| crystal | method | remark | activation energy from the adsorbed reactant [eV] | transition-state energy referenced to the vapour-phase reactant [eV] |
|---|---|---|---|---|
| elementary step SiCl₃CH₂CHCH₂* → SiCl₂CH₂CHCH₂* + Cl* at the Co/Si-terminated (110) surface of CoSi₂ | rev-vdW-DF2 | this method missed its lab check | 0.55 | -0.84 |